We ran harmonic transition-state theory on optB88-vdW//rev-vdW-DF2 on the reaction Ir(EtCp)(CO)2* + O* → Ir(EtCp)(CO)* + CO2* on Ir(111) precovered with 7.4 O per nm² (1.61 nm² surface supercell) (remark: the same calculation in rev-vdW-DF2 missed its lab check on clean surfaces' barriers; may be too fast, as any rise to the separated fragments isn't counted) and found that its log10 of the forward rate coefficient in s⁻¹ per surface site at 200 °C, for unit coverages of the reactants is -5.4, its log10 of the forward rate coefficient in s⁻¹ per surface site at 300 °C, for unit coverages of the reactants is -2.1 and its log10 of the forward rate coefficient in s⁻¹ per surface site at 400 °C, for unit coverages of the reactants is 0.1. We ran harmonic transition-state theory on RPBE//rev-vdW-DF2 on the reaction N2O* → N2* + O* on Ru(0001) precovered with 1.9 (Cp) per nm² (1.59 nm² cell) and found that its log10 k_fwd (s⁻¹) at 200 °C is 11.7, its log10 k_fwd (s⁻¹) at 300 °C is 12.0, its log10 k_fwd (s⁻¹) at 400 °C is 12.2, its log10 kb (s⁻¹ per site, unit coverages) at 300 °C is -12.3 and its log10 of the probability of reaction per impinging gas molecule at 300 °C, provided the layer does not block it is -1.8.